We ran MS0 on C2H6Hg2O6S2 in C2/c (at 3 GPa) and found that its theoretical band gap is 3.4 eV.
When In6TaVO8 in Pmm2 (+1.6% biaxial strain in the (001) plane) is calculated with HSE06, the theoretical band gap is 2.0 eV.
When C17H15AsO4 in P1 is calculated with r²SCAN0, the theoretical band gap is 4.9 eV.
When CoNi3In2 in Cm is calculated with PBEsol, the theoretical band gap is 0.0 eV.
When MoSeTe in P-3m1 is calculated with rev-vdW-DF2, the theoretical band gap is 0.5 eV.
When Hf2Ti3Fe in R-3m is calculated with optPBE-vdW, the theoretical band gap is 0.0 eV.
When HfCoSi in Pnma (+2.4% biaxial strain in the (001) plane) is calculated with PBEsol, the theoretical band gap is 0.0 eV.
When ordered In0.875Ga0.125Se0.5S0.5 in P3m1 is calculated with GW (G0W0 from r²SCAN), the theoretical band gap is 1.6 eV.